DFT results

hexagonal ordered MnTe0.75Se0.25 (space group P-6m2, hexagonal) by r²SCAN shifted to the HSE06 gap → refractive index at 589 nm (across c) 4.22, refractive index at 589 nm (along c) 4.05
monoclinic Br8 In1 Pb2 Sc1 (space group P2/m, monoclinic) by r²SCAN+rVV10 shifted to the HSE06 gap → refractive index at 589 nm (at 44° from c) 2.24, refractive index at 589 nm (at 43° from a) 2.29, refractive index at 589 nm (along b) 2.45
Pb2UF8 (space group I4/mmm) by r²SCAN+U shifted to the HSE06 gap → refractive index at 589 nm (across c) 1.65, refractive index at 589 nm (along c) 1.66
rhombohedral O6 Rh1 Sr3 Yb1 (space group R-3c, rhombohedral) by r²SCAN shifted to the HSE06 gap → refractive index at 589 nm (across c) 1.94, refractive index at 589 nm (along c) 2.22
LaP2 (space group P21/c) by r²SCAN shifted to the HSE06 gap → refractive index at 589 nm (at 33° from c) 3.99, refractive index at 589 nm (at 17° from a) 4.13, refractive index at 589 nm (along b) 4.54
Rb2La2PaS6 (space group C2/m) by r²SCAN+rVV10 shifted to the HSE06 gap → refractive index at 589 nm (perpendicular to the ab plane) 2.06, refractive index at 589 nm (along a) 2.67, refractive index at 589 nm (along b) 2.66
tetragonal Cr1 Li7 N4 (space group P4_2/nmc, tetragonal) by r²SCAN shifted to the HSE06 gap → refractive index at 589 nm (across c) 2.30, refractive index at 589 nm (along c) 2.33
orthorhombic P1 Zn1 (space group Pbca, orthorhombic) by r²SCAN shifted to the HSE06 gap → refractive index at 589 nm (along a) 4.42, refractive index at 589 nm (along b) 3.98, refractive index at 589 nm (along c) 4.12
orthorhombic Cd1 Cs1 Li1 O7 P2 (space group Pmc2_1, orthorhombic) by r²SCAN shifted to the HSE06 gap → refractive index at 589 nm (along a) 1.61, refractive index at 589 nm (along b) 1.62, refractive index at 589 nm (along c) 1.62
triclinic nickel(II) niobate (space group P-1, triclinic) by r²SCAN+U shifted to the HSE06 gap → refractive index at 589 nm (at 46° from c) 2.15, refractive index at 589 nm (at 34° from b) 2.16, refractive index at 589 nm (perpendicular to the bc plane) 2.26
trigonal Co1 O8 Re2 (space group P-3m1, trigonal) by r²SCAN+U+rVV10 shifted to the HSE06 gap → refractive index at 589 nm (across c) 2.07, refractive index at 589 nm (along c) 2.05
orthorhombic Ba1 In8 Ni2 O15 (space group Cmc2_1, orthorhombic) by r²SCAN+U shifted to the HSE06 gap → refractive index at 589 nm (along a) 2.05, refractive index at 589 nm (along b) 2.07, refractive index at 589 nm (along c) 2.06
triclinic C12H12N2O3S (space group P-1, triclinic) by r²SCAN+rVV10 shifted to the HSE06 gap → refractive index at 589 nm (at 59° from b) 1.68, refractive index at 589 nm (at 34° from b) 1.94, refractive index at 589 nm (at 42° from a) 1.99
trigonal Br7 S1 Y3 (space group P3m1, trigonal) by r²SCAN+rVV10 shifted to the HSE06 gap → refractive index at 589 nm (across c) 2.01, refractive index at 589 nm (along c) 1.94
monoclinic Be1 Cs1 S4 U1 (space group P2_1/m, monoclinic) by r²SCAN+rVV10 shifted to the HSE06 gap → refractive index at 589 nm (at 7° from c) 2.66, refractive index at 589 nm (at 25° from a) 2.98, refractive index at 589 nm (at 22° from b) 3.13
UO2F2 (space group R-3m) by r²SCAN+rVV10 shifted to the HSE06 gap → refractive index at 589 nm (across c) 1.59, refractive index at 589 nm (along c) 1.90
rhombohedral stannous selenide (space group R3m, rhombohedral) by r²SCAN+rVV10 shifted to the HSE06 gap → refractive index at 589 nm (across c) 5.18, refractive index at 589 nm (along c) 5.33; vs measured: SnSe (Pnma): refractive index 3.8 (at 589 nm); SnSe (orthorhombic distorted rock salt, Pnma): refractive index 3.9 (300 K)
monoclinic B12 H12 Hg1 (space group C2/c, monoclinic) by r²SCAN shifted to the HSE06 gap → refractive index at 589 nm (at 3° from c) 1.83, refractive index at 589 nm (nearly perpendicular to the bc plane) 2.00, refractive index at 589 nm (along b) 2.14
trigonal F2 O6 P2 Ti1 (space group P-3, trigonal) by r²SCAN+rVV10 shifted to the HSE06 gap → refractive index at 589 nm (across c) 1.78, refractive index at 589 nm (along c) 1.68
monoclinic C8H12N2NiO4S2 (space group P2_1, monoclinic) by r²SCAN+rVV10 shifted to the HSE06 gap → refractive index at 589 nm (at 38° from a) 1.66, refractive index at 589 nm (along b) 1.69, refractive index at 589 nm (at 39° from c) 1.77
orthorhombic Ca2 Np1 O5 (space group Cmcm, orthorhombic) by r²SCAN shifted to the HSE06 gap → refractive index at 589 nm (along a) 1.86, refractive index at 589 nm (along b) 1.89, refractive index at 589 nm (along c) 1.95
tetragonal Br2 Cl5 K3 Mn2 (space group I4/mmm, tetragonal) by r²SCAN+U+rVV10 shifted to the HSE06 gap → refractive index at 589 nm (across c) 1.74, refractive index at 589 nm (along c) 1.76
trigonal O8 Rb3 Ru2 Tl1 (space group P-3m1, trigonal) by r²SCAN shifted to the HSE06 gap → refractive index at 589 nm (across c) 2.13, refractive index at 589 nm (along c) 2.18
tetragonal Ba1 P2 Sn2 (space group P4_2mc, tetragonal) by r²SCAN+rVV10 shifted to the HSE06 gap → refractive index at 589 nm (across c) 4.27, refractive index at 589 nm (along c) 3.89
Tl2Sr(SeO3)2 (space group C2/m) by r²SCAN+rVV10 shifted to the HSE06 gap → refractive index at 589 nm (at 19° from c) 2.00, refractive index at 589 nm (along b) 2.08, refractive index at 589 nm (at 41° from a) 2.13
monoclinic Ag1 Ga1 O5 Se1 (space group C2/c, monoclinic) by r²SCAN shifted to the HSE06 gap → refractive index at 589 nm (at 15° from a) 1.95, refractive index at 589 nm (along b) 1.96, refractive index at 589 nm (at 38° from c) 1.98
orthorhombic Hf1 Pr2 S5 (space group Pnma, orthorhombic) by r²SCAN shifted to the HSE06 gap → refractive index at 589 nm (along a) 2.98, refractive index at 589 nm (along b) 3.07, refractive index at 589 nm (along c) 2.96
monoclinic scandium orthovanadate (space group P2_1/c, monoclinic) by r²SCAN shifted to the HSE06 gap → refractive index at 589 nm (at 7° from a) 2.85, refractive index at 589 nm (along b) 2.93, refractive index at 589 nm (nearly perpendicular to the ab plane) 3.22
orthorhombic B1 Na2 O3 Tl1 (space group Pmmn, orthorhombic) by r²SCAN shifted to the HSE06 gap → refractive index at 589 nm (along a) 2.03, refractive index at 589 nm (along b) 1.97, refractive index at 589 nm (along c) 1.96
orthorhombic Ag1 Br5 Ge1 K2 (space group Cmc2_1, orthorhombic) by r²SCAN+rVV10 shifted to the HSE06 gap → refractive index at 589 nm (along a) 2.09, refractive index at 589 nm (along b) 2.05, refractive index at 589 nm (along c) 2.05
triclinic C16H16Cl2N4 (space group P-1, triclinic) by r²SCAN+rVV10 shifted to the HSE06 gap → refractive index at 589 nm (nearly perpendicular to the bc plane) 1.66, refractive index at 589 nm (at 15° from b) 1.81, refractive index at 589 nm (at 9° from c) 2.02
triclinic C11H19Cl2NO3RuS2 (space group P-1, triclinic) by r²SCAN+rVV10 shifted to the HSE06 gap → refractive index at 589 nm (at 31° from a) 1.72, refractive index at 589 nm (at 56° from b) 1.91, refractive index at 589 nm (at 20° from c) 2.27